Simulation summary

formula, symmetry, theory, highest principal long-wave refractive index, energy of the single oscillator that stands for its dispersion [eV]
Ca3Be3Te2O12, Ia-3d, "r2SCAN with the gap of HSE06, with independent particles", 1.82, 11.6
LaYMgSiO6, #4, "r2SCAN with the gap of HSE06, with independent particles", 1.95, 11.5